Computed values

crystal; symmetry; system; theory; defect formation enthalpy ΔH_f [eV]
Cd2SSe; P-4m2, #115; neutral Se-on-S antisite defect, 32-atom supercell at +1.5% equibiaxial strain parallel to (001), pure elements as reservoirs; PBEsol; 0.10